Computed values

With PW91, we obtain for ordered Sc0.5In0.5N in #156 (remark: doubtful) a harmonic mean of the directional hole effective masses of 0.546 mₑ.

Calculations on TiOCl in #59 with DFT-LDA yield a DOS near E_F (about ±0.2 eV) of 0.492 states/eV per atom.